Calculated properties

ZnAl2SiAs4 (space group I-42m, no. 121) (temperature: 300, grain: 20, mass of: Zn, mass: 27.0) was studied in Boltzmann equation in r2SCAN, with Zn's mass set to 27, where its mean phonon thermal conductivity κph for 20 nm grains at 300 K from the Boltzmann transport equation with r2SCAN force constants and an altered mass for one atomic species equals 5.75 W m⁻¹ K⁻¹.